DFT results

Crystal  Symmetry  Method  Lowest optical phonon at the zone centre (negative if imaginary) [cm⁻¹]  Resistivity from phonons at 300 K (in the basal plane) [μΩ cm]  Resistivity from phonons at 300 K (along c) [μΩ cm]  Electron-phonon coupling constant λ  Electrons' mean free path at 300 K [nm]
Ti3Mo3IrAl  R3  PBEsol  125.6  99.37  88.28  0.536  2.373